Simulation summary

At the HSE06 hybrid DFT level, the (100) surface of Ag3In in No. 139 (6.2-Å-thick slab) shows a density of states N(E) averaged over approximately E_F ± 0.2 eV of 0.249 states/eV per atom.

According to DFT-LDA, a (001) film of manganese disilicide (≈15 Å thick, Si → Au substitution at the outermost Si sites) has a density of states N(E) averaged over approximately E_F ± 0.2 eV of 0.683 states/eV per atom, a spin polarization ratio near the Fermi energy of 4.93 % and a maximum atom-resolved spin moment of 1.634 Bohr magnetons.

At the r²SCAN+SOC level, the (001) surface of YCu4P2 in No. 136 (3.7-Å-thick slab) shows a density of states N(E) averaged over approximately E_F ± 0.2 eV of 0.411 states/eV per atom.

At the r2SCAN meta-GGA level, the (100) surface of MgLaCuGa2 in No. 119 (4.3-Å-thick slab) shows a density of states N(E) averaged over approximately E_F ± 0.2 eV of 0.768 states/eV per atom.